Computed values

Q: What does r²SCAN molecular dynamics give for one impact of a neutral 35 eV Ar atom on Cl-terminated Si0.5Ge0.5(100)-(2×1) (one Cl per dimer atom) (incident along the normal, aimed at a point 0.1 Å from the middle of the widest gap between the top atoms, on a line that passes 1.85 Å from Ge 1.2 Å below the top and 0.23 Å from Ge 2.5 Å below the top, slab at 0 K, depths below the host's highest atom, negative above it) (remark: one trajectory, not a mean)?
A: The kinetic energy (KE) of the bombarding particle after 31.3 fs is 33.78 eV, the kinetic energy (KE) of the bombarding particle after 36.4 fs is 31.28 eV, the kinetic energy (KE) of the bombarding particle after 48.8 fs is 5.03 eV, the kinetic energy (KE) of the bombarding particle after 51.6 fs is 0.38 eV, the kinetic energy (KE) of the bombarding particle after 108.8 fs is 2.89 eV and the kinetic energy (KE) of the bombarding particle after 180.2 fs is 2.75 eV.

Task: estimate the r²SCAN molecular dynamics result for one impact of a neutral 50 eV Ar atom on Mo(110)(2×1)-O at half-monolayer coverage, threefold-hollow sites (incident along the normal, on a line that passes 0.72 Å from O 1.1 Å above the top and 0.97 Å from Mo 0.1 Å below the top, slab at 0 K, depths below the host's highest atom, negative above it) (remark: one trajectory, not a mean).
Answer: kinetic energy (KE) of the bombarding particle after 0.8 fs 50.01 eV, kinetic energy (KE) of the bombarding particle after 5 fs 49.84 eV, kinetic energy (KE) of the bombarding particle after 9.2 fs 48.28 eV, kinetic energy (KE) of the bombarding particle after 13.6 fs 40.77 eV, kinetic energy (KE) of the bombarding particle after 18.5 fs 28.04 eV and kinetic energy (KE) of the bombarding particle after 26 fs 4.97 eV

Q: What does r²SCAN molecular dynamics give for one impact of a neutral 15 eV Ar atom on initially clean buckled-dimer Si(100)-p(2×2) with 10.2 Cl atoms added per nm² (incident along the normal, aimed at a point 0.1 Å from the highest Si atom, on a line that passes 1.85 Å from Cl 1.0 Å above the top and 0.10 Å from Si at the top, slab at 0 K, depths below the host's highest atom, negative above it) (remark: one trajectory, not a mean)?
A: The kinetic energy (KE) of the bombarding particle after 70.7 fs is 1.44 eV, the kinetic energy (KE) of the bombarding particle after 94.7 fs is 1.56 eV and the kinetic energy (KE) of the bombarding particle after 118.7 fs is 1.54 eV.

Task: estimate the r²SCAN molecular dynamics result for one impact of a neutral 25 eV O atom on rearranged form of amorphous Si3N4 with NH2 and NH (incident along the normal, on a line that passes 1.12 Å from N 4.2 Å below the top and 0.41 Å from Si 5.2 Å below the top, slab at 0 K, depths below the host's highest atom, negative above it) (remark: one trajectory, not a mean; a learned potential made the glass).
Answer: kinetic energy (KE) of the bombarding particle after 245.6 fs 0.23 eV

Q: What does r²SCAN molecular dynamics give for one impact of a neutral 50 eV Ar atom on free sheet of graphene (incident along the normal, aimed at a point 0.1 Å from the middle of the widest gap between the top atoms, on a line that passes 1.32 Å from C at the top and 1.36 Å from C at the top, slab at 0 K, depths below the host's highest atom, negative above it) (remark: one trajectory, not a mean)?
A: The kinetic energy (KE) of the bombarding particle after 0.8 fs is 50.02 eV, the kinetic energy (KE) of the bombarding particle after 5 fs is 49.55 eV, the kinetic energy (KE) of the bombarding particle after 9.3 fs is 46.14 eV, the kinetic energy (KE) of the bombarding particle after 13.8 fs is 33.21 eV, the kinetic energy (KE) of the bombarding particle after 16 fs is 25.29 eV and the kinetic energy (KE) of the bombarding particle after 21.4 fs is 10.57 eV.

Task: estimate the r²SCAN molecular dynamics result for one impact of a neutral 25 eV Ar atom on W(110) with 7.1 nm⁻² of Cl added to the clean surface (incident along the normal, aimed at a point 0.1 Å from the highest atom, which is Cl, on a line that passes 0.08 Å from Cl 1.9 Å above the top and 1.30 Å from W 0.1 Å below the top, slab at 0 K, depths below the host's highest atom, negative above it) (remark: one trajectory, not a mean).
Answer: kinetic energy (KE) of the bombarding particle after 1.2 fs 25.01 eV, kinetic energy (KE) of the bombarding particle after 7.1 fs 24.89 eV, kinetic energy (KE) of the bombarding particle after 13.1 fs 23.73 eV, kinetic energy (KE) of the bombarding particle after 19.4 fs 16.88 eV, kinetic energy (KE) of the bombarding particle after 24.2 fs 7.39 eV and kinetic energy (KE) of the bombarding particle after 36 fs 0.14 eV

Q: What does r²SCAN molecular dynamics give for one impact of a neutral 25 eV Ar atom on α-cristobalite SiO2(101) with 4.9 OCH3 per nm² (incident along the normal, on a line that passes 2.00 Å from H 1.9 Å above the top and 1.51 Å from H 0.6 Å above the top, slab at 0 K, depths below the host's highest atom, negative above it) (remark: the total energy wasn't well conserved; one trajectory, not a mean)?
A: The kinetic energy (KE) of the bombarding particle after 292.7 fs is 0.16 eV.

Q: What does r²SCAN molecular dynamics give for one impact of a neutral 25 eV Br atom on bare monoclinic HfO2(-111) (incident along the normal, on a line that passes 0.80 Å from O 1.2 Å below the top and 1.59 Å from Hf 1.2 Å below the top, slab at 0 K, depths below the host's highest atom, negative above it) (remark: one trajectory, not a mean)?
A: The kinetic energy (KE) of the bombarding particle after 46.7 fs is 9.06 eV, the kinetic energy (KE) of the bombarding particle after 58.6 fs is 5.97 eV, the kinetic energy (KE) of the bombarding particle after 123.7 fs is 0.91 eV, the kinetic energy (KE) of the bombarding particle after 192.7 fs is 2.76 eV, the kinetic energy (KE) of the bombarding particle after 279.2 fs is 1.00 eV and the kinetic energy (KE) of the bombarding particle after 362.5 fs is 0.72 eV.